First-principles data

α-Al2O3 (space group R-3c, no. 167), sodium on the aluminum site, charge +1, spin 3/2, about C3 symmetry, nucleus: Al with 6 O at 1.83 to 2.00 Å, 1.86 Å from the atom with the most spin, mean of 3 alike / HSE06 (remark: the ground state is unsure; the sign means little, as η is near 1) / ²⁷Al CQ: -2.15 MHz / quadrupolar asymmetry parameter ηQ: 0.98
wurtzite AlN (space group P63mc), Ca on Al's site next to Sc on Al's site, charge 0, spin 1/2, about C1 symmetry, nucleus: Al with 4 N at 1.85 to 1.93 Å, 1.93 Å from the atom with the most spin / PBEsol on HSE06 geometries / ²⁷Al CQ: 8.33 MHz / N↑ − N↓ in the atom's Voronoi cell: 0.002 electrons